DFT results

Task: estimate the r2SCAN meta-GGA result for a tetragonal NbSiSb(100) slab [P4/nmm, No. 129] (5.4 Å thick film).
Answer: calculated band-gap energy 0.00 eV

Q: What does SevenNet-0 (machine-learned potential) give for a Sn-on-Ga substitution (6-fold site) in monoclinic Ga9Cu2Y3 [C2/m, No. 12] (on 1 of 18 sublattice sites)?
A: The ΔE_sub is 0.27 eV.

Task: estimate the r2SCAN meta-GGA result for hexagonal GaPtSr [P-6m2, No. 187].
Answer: heat of formation -0.90 eV atom⁻¹

Task: estimate the r2SCAN meta-GGA result for orthorhombic Mg4Ba4As3PO2 [Amm2, No. 38].
Answer: mh* (harmonic average over directions) 0.508 m0 and energy of mixing ΔE_mix (reference states: Ba2Mg2As2O and Ba2Mg2P2O, both in space group I4/mmm) 1.836 meV/atom

Q: What does MS-B86bl give for HfZr7N8O4 [Imm2] (remark: doubtful: it includes the strain energy of another functional's geometry)?
A: The energy of mixing ΔE_mix (reference states: Hf2N2O and Zr2N2O, both in space group I4/mmm) is 0.344 meV/atom.

Q: What does EAM (force field) give for orthorhombic Pt5Mo [Cmmm, No. 65]?
A: The wavenumber of the lowest-lying optical phonon at the Brillouin zone centre (negative if imaginary) is 83.37 cm-1.

Task: estimate the AM05 result for Pt substituting for Ni in PdNiZn5 [P4/mmm] (1 in 4) (remark: doubtful: it includes the strain energy of another functional's geometry).
Answer: ΔE_sub -0.57 eV

Q: What does vdW-DF2 give for a Mn-on-Ni substitution (next to 1 Pd and 6 Te) in rhombohedral Ni2PdCoTe6 [R3, No. 146] (on 1 of 6 sublattice sites) (remark: doubtful: it includes the strain energy of another functional's geometry)?
A: The ΔE_sub is -0.26 eV.

Q: What does GGA-PBEsol give for a neutral H interstitial defect in monoclinic Ba6S5Te [C2/m, No. 12] (supercell size: 36 atoms)?
A: The total spin magnetic moment of the cell is 1 Bohr magnetons and the maximum local spin moment is 0.220 Bohr magnetons.

Task: estimate the HSE06 hybrid DFT result for a (10-10) film of Hf6Sb2As (around 13 Å in thickness, indices relative to the ordered structure's axes, outermost Hf exchanged for Ti).
Answer: net magnetization 0.08 μB/atom

Task: estimate the r²SCAN+D3(BJ) result for a Si-on-C substitution in tetragonal Rh2La3C2N3 [I4/mmm, No. 139] (on 1 of 10 sublattice sites).
Answer: density of states within about 0.4 eV of the Fermi energy 0.264 states/eV per atom

Q: What does HSE12 give for hexagonal Sn3Zr5Si [P63/mcm, No. 193]?
A: The density of states within about 0.4 eV of the Fermi energy is 0.414 states/eV per atom.

Task: estimate the DD-RSH-CAM result for Sb substituting for Ti in Rb2TiBr6 [Fm-3m] (1 in 4).
Answer: calculated ε(lowest unoccupied) − ε(highest occupied) 1.766 eV, total spin magnetic moment of the cell 1 Bohr magnetons and maximum local spin moment 0.214 Bohr magnetons

Q: What does DFT-LDA give for a neutral Sb-on-vanadium antisite defect in monoclinic VSbO5 [C2/c, No. 15] (28-atom supercell, referenced to the pure elements) (remark: doubtful: it includes the strain energy of another functional's geometry)?
A: The ΔEf is 5.54 eV.

Q: What does DFT-LDA give for the neutral N vacancy (next to 3 Al and 1 In) in monoclinic ordered In0.4Al0.6N [C2, No. 5] (30-atom supercell, referenced to the pure elements) (remark: doubtful: it includes the strain energy of another functional's geometry)?
A: The ΔEf is 5.24 eV.

Q: What does GGA-PBEsol give for Rh4NiIn5 [P4/mmm]?
A: The density of states within about 0.4 eV of the Fermi energy is 0.448 states/eV per atom.